DFT results

Q: What does r2SCAN meta-GGA give for TiGeAs [P4/nmm]?
A: The ρ is 6.52 g/cm³, the ΔE vs. competing phases is 129 meV/atom, the cohesive energy of the solid is 4.39 eV/atom and the N(EF) is 0.35 per eV per atom.

Q: What does G₀W₀@r²SCAN (with r²SCAN's spin-orbit coupling added) give for NbO5As [P2_12_12_1]?
A: The calculated spin-orbit-corrected G0W0 minimum direct gap is 4.81 eV and the calculated difference between the direct and fundamental band gaps (G0W0+SOC) is 0.00 eV.

Task: estimate the DD-r²SCANH with spin-orbit coupling result for AgZn3GaS5 [P1].
Answer: calculated band gap 3.34 eV

Q: What does r2SCAN meta-GGA give for Na2S2O7 [P-1]?
A: The electronic part of the relative permittivity at the r²SCAN level is 2.28.

Q: What does r2SCAN meta-GGA give for AgPd12Ca3 [Im-3m]?
A: The calculated band gap is 0.00 eV.

Task: estimate the r²SCAN+rVV10 result for ReBe3O3N2H [Pm].
Answer: calculated band gap 0.70 eV

Q: What does r2SCAN meta-GGA give for a Hf7B10N2(10-13) slab [P-6m2]?
A: The surface energy σ is 3.18 J/m2.

Q: What does r2SCAN meta-GGA give for AgYS2 [R-3m]?
A: The V/N is 26.9 A^3/atom.

Task: estimate the r²SCAN+rVV10 result for Cu2TeS3 [Cc].
Answer: total magnetic moment per atom 0.00 μB/atom

Task: estimate the r2SCAN meta-GGA result for CsCo2Al9 [P6/mmm].
Answer: total magnetic moment per atom 0.00 μB/atom

Q: What does r2SCAN meta-GGA give for CuLiP2N4 [P222_1]?
A: The ρ is 4.16 g/cm³, the ΔE vs. competing phases is 14 meV/atom and the cohesive energy of the solid is 4.54 eV/atom.

Q: What does r2SCAN meta-GGA give for LaBaO [P4/nmm] (remark: the magnetic order is undecided)?
A: The largest site-resolved magnetic moment is 0.15 μB, the magnetic polarization J is 0.00 T, the magnitude of the spin polarisation of the Fermi-level density of states is 0.00 % and the energy by which FM order is favored over the best competing order is -3 meV per magnetic atom.

Task: estimate the HSE06 hybrid DFT result for Ta8CuY4NaCs2O28 [C2].
Answer: total magnetic moment per atom 0.00 μB/atom

Task: estimate the r2SCAN meta-GGA result for K3Zn2(OH)2F5 [C2].
Answer: total magnetic moment per atom 0.00 μB/atom

Task: estimate the r2SCAN meta-GGA result for a Nb16Ta28CsSb8(001) slab [P4/mmm].
Answer: workfunction 2.17 eV

Q: What does r2SCAN meta-GGA give for Lu3SiC [Cmcm]?
A: The ΔEf is -0.62 eV/atom.